Simulation summary

We ran PBEsol on Ga2Al2PAs3 (Amm2) and found that its average volume per atom is 22.2 Å^3/atom.

When Zr4CN3 (C2/m) is calculated with PBEsol, the bulk modulus K is 254 GPa.

When an ultrathin sheet of ZrCl (R-3m) (3 layers) is calculated with LDA (VWN) (remark: doubtful), the DOS within ~0.2 eV of EF is 0.248 states/eV per atom.

When Fe2PtNi (1 1 0) (Pmmm) (6.4 Å film) is calculated with WC, the magnetization M is 1.75 μB/atom.